Simulation summary

MgHg<sub>2</sub>Se<sub>2</sub>S (Cmc2<sub>1</sub>)
functional: r2SCAN+rVV10 and r2SCAN
hole polaron mass: 0.71 m_e

AgCdAlTe<sub>3</sub> (Cm)
functional: r2SCAN+rVV10 and r2SCAN
hole polaron mass: 0.70 m_e

AgInGa<sub>4</sub>Te<sub>8</sub> (C2)
functional: r2SCAN+rVV10 and r2SCAN
hole polaron mass: 0.42 m_e

LuOI (P4/nmm)
functional: r2SCAN+rVV10 and r2SCAN
hole polaron mass: 1.9 m_e

La<sub>3</sub>Ga<sub>5</sub>O<sub>12</sub> (Ia-3d)
functional: r²SCAN
hole polaron mass: 15 m_e

CuInGa4Se8 (P-42m)
functional: r2SCAN+rVV10 and r2SCAN
hole polaron mass: 1.5 m_e

Ti2Pd2GaSb (I-42d)
functional: r²SCAN
hole polaron mass: 1.5 m_e

BaMg<sub>5</sub>Bi<sub>4</sub> (P-3m1)
functional: r2SCAN+rVV10 and r2SCAN
hole polaron mass: 0.23 m_e

Ba<sub>2</sub>Ag<sub>2</sub>SeS<sub>2</sub> (C2/m)
functional: r2SCAN+rVV10 and r2SCAN
hole polaron mass: 1.3 m_e

6H-CdI2 (P3m1)
functional: r2SCAN+rVV10 and r2SCAN
hole polaron mass: 2.1 m_e

Zn<sub>3</sub>As<sub>2</sub>O<sub>6</sub> (Pbam)
functional: r²SCAN
hole polaron mass: 5.8 m_e

MgGa<sub>2</sub>SiAs<sub>4</sub> (I-42m)
functional: r²SCAN
hole polaron mass: 0.38 m_e

Ba<sub>2</sub>Ca<sub>2</sub>Bi<sub>2</sub>Se (I4/mmm)
functional: r2SCAN+rVV10 and r2SCAN
hole polaron mass: 0.79 m_e

epsilon-Lu<sub>2</sub>S<sub>3</sub>
functional: r²SCAN
hole polaron mass: 1.2 m_e

Y2OS2 (P21/c)
functional: r²SCAN
hole polaron mass: 1.8 m_e

MgAl<sub>2</sub>TeSe<sub>3</sub> (P1)
functional: r2SCAN+rVV10 and r2SCAN
hole polaron mass: 1.6 m_e

BaTm2O4 (Pnma)
functional: r²SCAN
hole polaron mass: 9.4 m_e

Cu<sub>2</sub>InGaSe<sub>4</sub> (I-4)
functional: r²SCAN
hole polaron mass: 0.78 m_e

MgCdSe2 (Pmc21)
functional: r2SCAN+rVV10 and r2SCAN
hole polaron mass: 1.7 m_e

Na<sub>2</sub>PdSe<sub>2</sub> (Cmc2<sub>1</sub>)
functional: r²SCAN
hole polaron mass: 1.9 m_e

Cu2ZnSnS4 (P-42c)
functional: r²SCAN
hole polaron mass: 0.72 m_e

Cd<sub>2</sub>SnGeP<sub>4</sub> (I-4)
functional: r²SCAN
hole polaron mass: 0.35 m_e

Ho<sub>2</sub>Te<sub>4</sub>O<sub>11</sub> (C2/c)
functional: r²SCAN
hole polaron mass: 7.0 m_e

SrZnHf<sub>2</sub>N<sub>4</sub> (Cmcm)
functional: r²SCAN
hole polaron mass: 0.98 m_e

Cu<sub>2</sub>AlBSe<sub>4</sub> (I-4)
functional: r²SCAN
hole polaron mass: 0.83 m_e

Ag<sub>2</sub>GeS<sub>3</sub> (Cc)
functional: r²SCAN
hole polaron mass: 1.0 m_e

Ba2GeS4 (Pnma)
functional: r2SCAN+rVV10 and r2SCAN
hole polaron mass: 2.4 m_e

ZnBeTe<sub>2</sub> (Cm)
functional: r2SCAN+rVV10 and r2SCAN
hole polaron mass: 0.51 m_e

wurtzite GaSb
functional: r2SCAN+rVV10 and r2SCAN
hole polaron mass: 0.39 m_e

NaSr<sub>3</sub>BiO<sub>6</sub> (R-3c)
functional: r²SCAN
hole polaron mass: 14 m_e

HgSnS (P3m1)
functional: r2SCAN+rVV10 and r2SCAN
hole polaron mass: 0.42 m_e

AgZn2AlS4 (I-42m)
functional: r²SCAN
hole polaron mass: 1.6 m_e